When substitutional Sc on the Hf site neighboring substitutional Ta on the Hf site in ferroelectric orthorhombic HfO2 is calculated with HSE (remark: some electrons of Sc_Hf–Ta_Hf(-5) may be the host's own; Sc_Hf–Ta_Hf(-5) may not be converged; some electrons of Ta_Hf(-4) may be the host's own), the E_bind (positive means attraction) for Sc_Hf^- + Ta_Hf^4- -> (Sc_Hf-Ta_Hf)^5- is -0.50 eV.